Computed values

* Ba₇Ti₂Nb₄O₂₁ (space group R3̄m): r2SCAN number of electrons in occupied 5p states per Ba atom 5.9, occupied Ba 5p band center relative to the valence band maximum -10.15 eV, number of electrons in occupied 3d states per Ti atom 2.0, occupied Ti 3d band center relative to the valence band maximum -2.67 eV, number of electrons in occupied 4d states per Nb atom 2.6, occupied Nb 4d band center relative to the valence band maximum -3.15 eV
* Ni₅GaBi (space group P4/mmm): r2SCAN R at λ = 450 nm 52 %, R at λ = 550 nm 64 %, R at λ = 633 nm 66 %, R at λ = 650 nm 67 %
* La₅AgAu₄ (space group P4/mmm): r2SCAN electronic DOS at the Fermi energy 0.78 per eV per atom
* MgIn2Al (space group I-4m2): r2SCAN E_form 0.03 eV atom⁻¹
* Ag₂IrF₈ (space group C2/m): r²SCAN+rVV10 d(log moment)/d(log volume) 0.05, hydrostatic bulk modulus 33.5 GPa
* Co₂In₂Ga (space group Immm): r2SCAN R at λ = 450 nm 47 %, R at λ = 550 nm 50 %, R at λ = 633 nm 51 %, R at λ = 650 nm 51 %
* CuAsTe (space group C2/m): HSE06 calculated energy band gap 0.00 eV
* Fe6Al2C (space group P4/mmm): r2SCAN (remark: metallic, and in good metals electrons carry most of the heat) Pugh's ratio B/G 2.05, P-wave velocity V_P 6.39 km/s, v_t 3.47 km/s, v_m 3.88 km/s, T_Debye 511 K, κ_L,min 1.5 W/(m K)